Simulation summary

[r2SCAN+rVV10] alpha-cristobalite SiO₂ (101) surface carrying 4.9 × 10¹⁴ single silanols/cm², band of the Mo-S stretch of SH bonded to Mo (mixed with the Mo-Cl stretch of Cl bonded to Mo; one mode per cell) at the reacting site after the step O-MoCl4* + H2S → O-MoCl3(SH)* + HCl (earlier: MoCl5 binds at O-H and loses Cl as HCl), slab model with a cell area of 1.6 nm² (remark: the product may have lower forms): average bond length for the stretching mode = 2.282 Å, longitudinal Cartesian force constant between the bonded atoms = 13.6 eV/Å², share of the assigned vibration in the band = 45 %